Computed values

diamond(100)(2×1) + 23.7 O/nm², adsorbed on the bare symmetric-dimer surface, surface area of 1.01 nm² per cell by r2SCAN+rVV10 (remark: a rebuilt layer, which a real surface needn't reach; from a provisional projection; r2SCAN+rVV10's magnetism here may be an artefact) → mean ICOHP of the intact back bonds to C before the modification (surface C bonded to 1 O of the added atoms) -11.26 eV, mean ICOHP of the intact back bonds to C after the modification (surface C bonded to 1 O of the added atoms) -10.74 eV